Calculations on the clean Ru(10-10) surface with adsorbed methanol (adsorbed as the whole molecule, 1.09 per square nanometre) with vdW-DF2 (remark: the same calculation in r2SCAN+rVV10 missed its lab check) yield a ΔE_ads (negative means binding) of -0.70 eV.

With RPBE//rev-vdW-DF2, we obtain for Mo(N(CH3)2)4 adsorbed on the (321) face of molybdenum precovered with 10.8 oxygen atoms per square nanometre (1.67 nm² surface supercell) (remark: the same calculation in rev-vdW-DF2 missed its lab check on clean surfaces; the layer rearranges into a higher form than its reference, and a lower one may exist) a binding energy to the surface (negative if bound) of 0.09 eV.

With RPBE//rev-vdW-DF2, we obtain for O3 on Cp-precovered Rh(211) (1.7 Cp/nm²) (1.78 nm² surface supercell) (remark: the same calculation in rev-vdW-DF2 missed its lab check on clean surfaces; an adsorbed state may be short-lived; it may split as it lands; the search may have missed a lower arrangement of the layer) a binding energy to the surface (negative if bound) of -2.54 eV.

Calculations on Ir(CH2CHCH2)(CO)3 adsorbed on Ir(111) precovered with 7.4 O per nm² (1.61 nm² cell) with r2SCAN+rVV10//rev-vdW-DF2 (remark: the same calculation in rev-vdW-DF2 missed its lab check on clean surfaces; a ligand is bound by another atom than usual; an adsorbed state may be short-lived) yield a binding energy to the surface (negative if bound) of -3.23 eV.